DFT results

## Re-Cu-Al compound Re8Cu3Al8 (I4/mmm, no. 139), spin-unpolarized
DFT-r2SCAN results
volume: 14.3 Å3/atom

## YBO3 (Pnma)
DFT-PBE results
magnetization M: 0.00 μB per atom

## Cs2BaP2O7 (R-3m, no. 166)
DFT-HSE06 results
enthalpy of formation: -2.57 eV per atom

## lead copper oxide PbCuO3 (Cc, no. 9)
DFT-r2SCAN results
volume: 12.0 Å3/atom

## nickel iron oxide Ni4FeO5 (C2/m, no. 12)
r2SCAN+U results
calculated minimum direct band gap: 2.31 eV

## zinc vanadium oxide ZnV2O4 (I41/a, no. 88)
r2SCANh results
r2SCANh band gap: 2.09 eV
offset of the lowest direct bandgap above the fundamental bandgap with the r2SCANh hybrid functional: 0.14 eV

## Mg2ZrI6 (P-3m1)
r2SCAN+rVV10 results
highest magnetic moment on any atom: 0.97 Bohr magnetons
magnetisation μ_0M: 0.00 T
min(E_non-FM) − E_FM: -66 meV per magnetic atom

## SrBiO3 (P21/c)
DFT-PBE results
magnetization M: 0.00 μB per atom